Simulation summary

Q: What does rev-vdW-DF2 with HSE06 band edges give for Ge on Zn's site in ZnInGaO4 (R3m) (with the pure elements as reservoirs) (remark: not checked against measurements)?
A: The formation energy with the Fermi level at midgap is -1.92 eV and the stable charge state q at midgap E_F is 2 e.

Task: estimate the transition-state theory on r2SCAN+rVV10 result for TiCl4 adsorbed on amorphous TiO2 surface with an OH density of 4.1 nm⁻² (1.46 nm² cell, gas at 10 Pa) (remark: not checked against measurements; one patch of a glass that a learned potential made; the adsorbed molecule has a nearly broken bond).
Answer: log10 θ_mol,eq (fractional, non-reactive) at 250 °C -0.1

Task: estimate the HSE06 result for B on Ge's site next to a vacancy of Si in zinc-blende SiGe (F-43m) (an ordered alloy, net spin 1 μB at charge 0 and 2 μB at charge -1) (remark: the spin is unsure).
Answer: (0/−) thermodynamic transition level above the valence band edge 0.43 eV and (0/−) thermodynamic transition level below the conduction band edge 0.66 eV

Task: estimate the ωB97X-D3(BJ) result for gaseous V(OMe)3⁺ (doublet, cation of: trimethoxovanadium).
Answer: V(center)–O(ligand) distance 1.684 Å and O–V–O valence angle 120 degrees

Task: estimate the ωB97M-V//ωB97X-D3(BJ) result for gaseous RhCp(PH3) (name: (cyclopentadienyl)(phosphine)rhodium) (remark: a ground state's spin is unsure).
Answer: Rh 4d character of the orbital vacated on vertical ionization 41 %, C 2p character of the orbital vacated on vertical ionization 34 %, Rh 5s character of the orbital vacated on vertical ionization 14 %, P 3p character of the orbital vacated on vertical ionization 5 % and √⟨r²⟩ of the orbital emptied upon vertical ionization 1.9 Å

Q: What does RPBE + transition-state theory with r2SCAN vibrations give for HfSi (Pnma, no. 62) (0.2 at.% excess Hf) (remark: the same calculation in r2SCAN missed its lab check on diffusion in compounds; a lower path may exist)?
A: The diffusion activation energy Q of Si along [100] for net transport, not tracer diffusion, at 300 °C is 3.16 eV, the lg D of Si parallel to a at 100 °C, mass-transport diffusivity rather than tracer diffusivity, D in cm² s⁻¹ is -46.0, the lg D of Si parallel to a at 300 °C, mass-transport diffusivity rather than tracer diffusivity, D in cm² s⁻¹ is -31.1 and the lg D of Si parallel to a at 400 °C, mass-transport diffusivity rather than tracer diffusivity, D in cm² s⁻¹ is -27.0.

Q: What does scalar-relativistic PBE0 give for the isolated neutral Ga–Se diatomic system (lowest electronic state found, relative to the separate atoms) (remark: not checked against measurements)?
A: The E_int at R = 2 Å is -2.927 eV.

Task: estimate the LDA result for wurtzite Al0.75Sc0.25N with Lu on 4.17% of the cation sites (stress-free, one quasi-random Al34Sc12Lu2N48 cell) (remark: the same calculation in r2SCAN+rVV10 missed its lab check).
Answer: ion-clamped dielectric constant perpendicular to c 5.27 and extraordinary component of the high-frequency dielectric tensor, E ∥ c 5.52

Q: What does r2SCAN+rVV10 give for tetrakis(dimethylamido)hafnium adsorbed on a full inhibitor layer of trimethylamine (bound by NMe3 → C3H8N* + ½ H2; 3.4 per nm²), less one molecule per cell, on clean W(110) surface (1.48 nm² cell) (remark: not checked against measurements)?
A: The molecular adsorption energy (negative if bound) is -0.90 eV.

Task: estimate the PBEsol + Landauer transport result for F at the Σ3 (111)[1-10] symmetric tilt grain boundary (coherent twin) in fcc Rh (substituting for Rh, 3.2 solute atoms per nm²) (remark: the same calculation in r2SCAN missed its lab check on pure metals' clean boundaries; may not be converged).
Answer: segregation-induced change in GB specific resistance 0.231 fΩ m², RA product 0.308 fΩ m², mean reflection coefficient for electrons 40.4 % and G/A (Landauer) 1.311 ×10¹⁵ S/m²

Q: What does HSE06 give for interstitial H (H_i) in cuprite (Cu2O) (in its lowest form at each charge) (remark: the supercell may bias an open shell's anisotropy; not checked against measurements)?
A: The ΔE^f (q = 0, hydrostatic, ΔV/V_0 = -1.5%) is 26 meV, the ΔE^f (q = 0, hydrostatic, ΔV/V_0 = +1.5%) is -28 meV, the formation energy shift for q = 0 under -2% in-plane biaxial strain on (001), energetically preferred orientation is -51 meV, the formation energy shift for q = 0 under +2% in-plane biaxial strain on (001), energetically preferred orientation is -43 meV, the ΔE_form (-1% strain, uniaxial stress ∥ [110], q = 0, most stable orientation) is -9 meV and the ΔE_form (+1% strain, uniaxial stress ∥ [110], q = 0, most stable orientation) is -8 meV.

Task: estimate the HSE06-D3(BJ)//r2SCAN+rVV10 result for the reaction Mo(CO)6 → Mo(CO)5* + CO at a full inhibitor layer of butanoic acid (bound by nPrCOOH + NH2* → C4H7O2* + NH3; 4.3 per nm²), less one molecule per cell, on a-Si3N4 surface bearing 4.3 NH2 groups and 4.3 NH groups per nm² (1.16 nm² cell) (remark: not checked against measurements; an unconfirmed saddle; its edge-sharing tetrahedra may be unusually reactive; one patch of a glass that a learned potential made; the slab has a lower form).
Answer: saddle-point energy relative to the isolated reactants 1.13 eV, activation energy from the adsorbed state 1.79 eV and shift of the transition-state energy by the inhibitor, inhibited less uninhibited surface, each at its best site 0.64 eV

Task: estimate the r2SCAN result for the Cu vacancy on fcc Cu(111) (ideal cut) (remark: this method missed its lab check on pure metals' adatoms).
Answer: energy barrier to migration 0.74 eV and activation energy of diffusion, formation plus migration 1.61 eV

Q: What does BEEF-vdW on rev-vdW-DF2 geometries give for an ordered monolayer of the carboxylic acid C13H10O2 (R-COOH → RCOO* + ½ H2, R = biphenyl-4-yl) on bare Mo(110) surface (4.77 molecules per nm², 2 per cell) (remark: not checked against measurements)?
A: The reaction energy per molecule relative to the uncoated surface and gas-phase molecules (negative = favorable) is -2.28 eV and the substrate workfunction (WF) before SAM deposition is 4.79 eV.

Q: What does harmonic transition-state theory on r2SCAN+rVV10//rev-vdW-DF2 give for the surface reaction Rh(CH2CHCH2)3_ads → Rh(CH2CHCH2)2(CH2CHCH)_ads + H_ads on RhAl(110), Al/Rh termination (remark: the same calculation in rev-vdW-DF2 missed its lab check on barriers; the barrier may be too low, as DFT didn't follow the whole path)?
A: The log10 of the forward rate coefficient in s⁻¹ at 200 °C is 7.7, the log10 of the forward rate coefficient in s⁻¹ at 300 °C is 8.6, the log10 of the forward rate coefficient in s⁻¹ at 400 °C is 9.3, the log10 of the reverse rate coefficient in s⁻¹ per surface site at 300 °C, for unit coverages of the reacting species is -7.3 and the log10 of the reactive sticking probability at 300 °C is -0.3.

Q: What does r2SCAN+rVV10 give for the etch step (*O)SiF3 + H2O(g) → *OH + SiF3(OH)(g) (H2O breaking the last Si-O back bond; once the site has reacted with 1 HF) on amorphous SiO2 surface with an OH density of 4.1 nm⁻² (at a site where one Si atom starts bonded to F at 1.56, F at 1.57, F at 1.57, O at 1.59 Å, 1.45 nm² cell) (remark: one patch of a glass that a learned potential made; one site of one small amorphous model; the surface is metastable, as it has a lower form)?
A: The interatomic Si-O distance in the activated complex (bond made by the reaction) is 1.68 Å, the interatomic O-H distance in the activated complex (bond made by the reaction) is 1.26 Å, the r(O-H) at the TS, bond broken is 1.16 Å, the r(Si-O) at the TS, bond broken is 2.02 Å and the lower bound on the imaginary frequency of the first-order saddle point is 1036 cm^-1.

Task: estimate the HSE06-D3(BJ)//r2SCAN+rVV10 result for the ligand transfer Cl* + Zn(C2H5)2 → C2H5* + ZnCl(C2H5), which hands C2H5 to a top Ni atom (originally bonded to 5 Cl) on (10-14) surface of NiCl2 (1.44 nm² cell) (remark: not checked against measurements; its electronic state is in doubt).
Answer: E_rxn, isolated reactants to isolated products 1.36 eV, E(adsorbed products) − E(separated reactants) 0.44 eV and E_des(product) 0.91 eV

Task: estimate the rev-vdW-DF2 result for one adsorbed Cu atom on the bare (110) surface of InAs (remark: the same calculation in r2SCAN+rVV10 missed its lab check on barriers; the adatom is metastable, as it's lower once it enters or rearranges the surface).
Answer: minimum activation energy for surface diffusion by hopping 0.209 eV and hopping diffusion barrier along the second easiest direction 0.858 eV

Q: What does r2SCAN+rVV10 give for polar orthorhombic ZrO2 (space group 29) with cation-site Sc at 6.25% and compensating O vacancies on 1.56% of the O sublattice ((111) film at -1% biaxial strain, one quasi-random Zr30Sc2O63 cell, single domain, axis 1 the long one and 3 along the polarization as counted from fluorite)?
A: The clamped-ion piezoelectric constant e33 is 0.63 C m⁻², the e33, ionic part is -2.19 C m⁻² and the clamped-ion elastic constant C33 is 429 GPa.

Task: estimate the DD-r2SCAN result for Li on Hf's site in monoclinic HfO2 (P21/c) (net spin 1 μB at charge 0 and 0 μB at charge -1) (remark: such values missed their lab check).
Answer: PL band width W(0 K) for electron capture by the 0 state 0.59 eV

Q: What does scalar-relativistic r2SCAN give for the isolated neutral Ti–Rb diatomic system (lowest electronic state found)?
A: The energy of the highest occupied orbital at an internuclear distance of 1.2 Å is -3.54 eV, the energy of the highest occupied orbital at an internuclear distance of 1.3 Å is -3.51 eV, the energy of the highest occupied orbital at an internuclear distance of 1.4 Å is -3.31 eV, the energy of the highest occupied orbital at an internuclear distance of 1.5 Å is -3.19 eV, the energy of the highest occupied orbital at an internuclear distance of 1.6 Å is -3.07 eV and the energy of the highest occupied orbital at an internuclear distance of 1.8 Å is -2.94 eV.

Task: estimate the PBE0-D3(BJ) on a saddle from the learned potential OrbMol-v2 result for the gas-phase ligand exchange Rh(Me-amd)(CO)2 + AlH3 → RhH(CO)2 + AlH2(Me-amd) (Me-amd: N,N'-dimethylacetamidinate) (remark: not checked against measurements; DFT didn't confirm this saddle).
Answer: zero-point-exclusive TS energy relative to the reactants at infinite separation (S = 0 path, elementary step 2 of 2) -176.8 kJ mol⁻¹

Task: estimate the ωB97M-V//ωB97X-D3(BJ) result for gaseous Si(NHMe) (name: (methylamido)silicon) (remark: not checked against measurements).
Answer: vertical ionisation energy (VIE) 6.51 eV and adiabatic ionisation potential (AIP) 6.44 eV

Q: What does HSE06 give for V_O + 2 F near the a-SiO2/a-InGaZnO4 interface (0.7 Å into the amorphous InGaZnO4 from interface 2) (remark: one site in one model; a lower structure may be missing; includes a wider rearrangement of the stack; not checked against measurements)?
A: The interstitial-F binding energy (positive if bound) relative to 2 separate F_i 3.8 Å into amorphous SiO2, Fermi energy at the a-InGaZnO4 VBM is 0.69 eV.